B33 ZrNi(010), d_slab = 9.9 Å by r2SCAN meta-GGA -> average nearest-neighbor distance ⟨dNN⟩ 2.623 Å, separation of the film's two opposite outermost atomic planes 7.649 Å, minimum distance between any two atoms 2.590 Å
ordered In0.5Ga0.5N(11-20) in R3m, rhombohedral, d_slab = 8.4 Å by GGA-PBEsol -> average nearest-neighbor distance ⟨dNN⟩ 1.957 Å, separation of the film's two opposite outermost atomic planes 7.099 Å, minimum distance between any two atoms 1.858 Å
MgHf2O5(001) in Cmcm, orthorhombic, d_slab = 5.2 Å by GGA-PBE -> average nearest-neighbor distance ⟨dNN⟩ 1.936 Å, separation of the film's two opposite outermost atomic planes 4.378 Å, minimum distance between any two atoms 1.844 Å
InAlN2 in P3m1, (11-20) surface, 9.9 Å film by GGA-PBEsol -> average nearest-neighbor distance ⟨dNN⟩ 1.921 Å, separation of the film's two opposite outermost atomic planes 8.674 Å, minimum distance between any two atoms 1.811 Å
BaFe2PAs(100) in I4mm, tetragonal, d_slab = 7.7 Å by GGA-PBEsol (remark: doubtful) -> average nearest-neighbor distance ⟨dNN⟩ 2.397 Å, separation of the film's two opposite outermost atomic planes 6.031 Å, minimum distance between any two atoms 2.106 Å
cobalt (Co) in Fm-3m, cubic, (111) face, d_slab = 12.0 Å by GGA-PBEsol -> average nearest-neighbor distance ⟨dNN⟩ 2.405 Å, separation of the film's two opposite outermost atomic planes 9.909 Å, minimum distance between any two atoms 2.395 Å
pyrite-type magnesium ditelluride(111), d_slab = 4.1 Å by GGA-PBE -> average nearest-neighbor distance ⟨dNN⟩ 2.741 Å, separation of the film's two opposite outermost atomic planes 2.143 Å, minimum distance between any two atoms 2.703 Å
vacancy-ordered double perovskite cesium hexachloroplumbate(IV), (111) face, d_slab = 12.5 Å by GGA-PBE -> average nearest-neighbor distance ⟨dNN⟩ 2.832 Å, separation of the film's two opposite outermost atomic planes 9.226 Å, minimum distance between any two atoms 2.564 Å
Al3Ni2(10-11) in R-3m, rhombohedral, d_slab = 4.7 Å by GGA-PBEsol -> average nearest-neighbor distance ⟨dNN⟩ 2.331 Å, separation of the film's two opposite outermost atomic planes 3.375 Å, minimum distance between any two atoms 2.285 Å
PbSnSTe(100) in Pmmn, orthorhombic, d_slab = 8.7 Å by r2SCAN meta-GGA -> average nearest-neighbor distance ⟨dNN⟩ 2.738 Å, separation of the film's two opposite outermost atomic planes 6.702 Å, minimum distance between any two atoms 2.609 Å
CsGaS2-mC16(001), d_slab = 11.0 Å by r2SCAN meta-GGA -> average nearest-neighbor distance ⟨dNN⟩ 2.562 Å, separation of the film's two opposite outermost atomic planes 9.896 Å, minimum distance between any two atoms 2.093 Å
gold monoselenide (AuSe) in C2/m, monoclinic, (010) face, d_slab = 5.6 Å by GGA-PBEsol -> average nearest-neighbor distance ⟨dNN⟩ 2.462 Å, separation of the film's two opposite outermost atomic planes 4.195 Å, minimum distance between any two atoms 2.404 Å